Nb5Si4 in P63/mcm, no. 193, arsenic substitutional on silicon (AsSi) (8-fold site), 1 in every 16 substituted by PBEsol -> ΔE_sub 0.60 eV
Cr3N2 in C2/m, no. 12, phosphorus substitutional on nitrogen (PN) (site 2 of 3), 1 in every 18 substituted by MACE-MPA-0 (machine-learned potential) -> ΔE_sub 0.64 eV
Pt9Pd2Au in P4/mmm, neutral Pt vacancy (site 2 of 4), 24-atom cell, from the pure elements by r²SCAN (remark: doubtful) -> formation energy E_f 0.80 eV
GaB4As5 in Imm2, no. 44, (100) facet, film 3.5 angstroms in thickness by HSE06 -> ionization potential (IP) 5.89 eV
Zn2CuRh3, (010)-oriented film, ~13 Å slab cut parallel to {110} of the cubic parent structure, with Ni occupying the outermost Cu sites by HSE06 -> calculated bandgap 0.00 eV
Pt3SrSi2 in P63/mmc, no. 194 by r²SCAN (remark: doubtful) -> DOS within ~0.4 eV of E_F 0.399 states/eV per atom
Ac2PH2Br in P-3m1, Te substituting for Br, 1 in 4 by rev-vdW-DF2 -> calculated max. energy gap near E_F 1.571 eV, calculated energy gap between occupied and unoccupied states 0.000 eV
HgZn2Se2Te in P3m1, (11-20) surface, 8.4 Å film by PBEsol -> ionization potential (IP) 5.42 eV
ordered GeTe0.5S0.5Se in P21, no. 4 by PET-MAD-S 1.6+D3(BJ) (machine-learned potential) -> ΔH_f -0.27 eV atom⁻¹
VCuO3 in Cm, no. 8 by LDA -> calculated bandgap 0.98 eV
Pt7CaSb2P2 in I4/mmm, no. 139 by PBEsol -> DOS within ~0.4 eV of E_F 0.354 states/eV per atom
Nb6Mg3O11 in P-3m1, no. 164, rhenium substitutional on niobium (ReNb), 1 in every 12 substituted by r²SCAN -> calculated max. energy gap near E_F 0.295 eV, calculated energy gap between occupied and unoccupied states 0.295 eV
In5Hf4Sc in P4/mmm, no. 123, neutral hafnium antisite on the indium site (HfIn) (site 3 of 3), simulation box of 40 atoms by PBEsol -> DOS within ~0.4 eV of E_F 0.730 states/eV per atom
Hf2NbWC4 in C2/m, (010) surface, 6.3 Å film by TASK -> DOS within ~0.2 eV of E_F 0.372 states/eV per atom
NbTi in I4/mmm, no. 139, (110) facet, film 14.7 angstroms in thickness by HSE06 -> calculated bandgap 0.00 eV
ZnMg2Te3 in Cc, no. 9, (010) facet, film 6.7 angstroms in thickness by PBEsol -> γ_surf 0.35 J m-2